Computed values

crystal	symmetry	system	functional	remark	result
4H-SiC	P63mc	As on Si's site next to interstitial N, in its lowest form at each charge	HSE06 hybrid DFT	not checked against measurements	relaxation volume for q = +1, EF at the VBM 13.1 Å3; ΔV_rel (q = +1, EF = EC) 13.4 Å3; ∂E^f/∂ε_biax, (001) plane, tensile ε > 0, q = +1, EF = VBM -409 meV/%; dE_f/dε for uniaxial stress ∥ [100] (ε > 0 in tension, q = +1, EF = E_VBM, min. over orientations) -219 meV/%; strain coefficient of the formation energy (tension positive) for uniaxial loading along [100] with free lateral relaxation, most positive over orientations, charge +1, Fermi level at EV -47 meV/%
ferroelectric orthorhombic HfO2	-	complex formed by substitutional magnesium on the hafnium site and substitutional zirconium on the hafnium site, ground-state structure at each charge state q	DD-r2SCAN	not checked against measurements	relaxation volume of the defect with charge 0 3.0 Å3; strain derivative of the formation energy in charge state 0 under tensile biaxial strain in the (001) plane 19 meV/%; strain coefficient of the formation energy for uniaxial stress along [100], tension positive, charge state q = 0 56 meV/%